Computed values

compound, space group, theory, formation energy [eV per atom], experiment
BaHgBO3, C2/m, r2SCAN+rVV10, -2.30, -
orthorhombic GeSb2, "Pnma, #62", r2SCAN, 0.07, -
Y2TeO6, P321, HSE06, -2.64, -
rhombohedral Ba2HfO6Pb, "R-3, #148", r2SCAN, -2.79, -
chalcopyrite P2SnZn, -, r2SCAN+rVV10, -0.27, "formation enthalpy = -86.6 kJ/mol, or -0.224 eV/atom"
rhombohedral O3PbTi, "R3m, #160", r2SCAN, -2.53, "O3PbTi (macedonite, P4mm): formation enthalpy = -1198.7 kJ/mol, or -2.4847 eV/atom (298.15 K)"
YbPdIn2, Cmcm, r2SCAN, -0.73, -
tetragonal Al2Ga2Li, "I4/mmm, #139", r2SCAN, -0.15, -
rhombohedral Ag3CsNa2P2, "R-3m, #166", r2SCAN, -0.36, -
trigonal Sb5Te4, "P-3m1, #164", r2SCAN, -0.03, -
orthorhombic InK2Sb2, "Pnma, #62", r2SCAN+rVV10, -0.51, -
Li2MgSb, F-43m, r2SCAN, -0.35, -
tetragonal NbO4Y, "I4_1/amd, #141", HSE06, -3.20, -
triclinic FO3PSn, "P1, #1", r2SCAN, -2.21, -
Ta3Mo3BeSn2, P-62m, r2SCAN, -0.04, -
tetragonal Li2NiSn2, "I4/mmm, #139", r2SCAN, -0.18, -